Calculated properties

I4/mmm In(001) on R-3m Y2C(10-14) was studied in r²SCAN+rVV10, where its work of separation per unit area equals 1.78 J/m^2, its minimum atom–atom distance between film and substrate equals 2.35 Å and its interfacial contact potential equals 1.09 eV.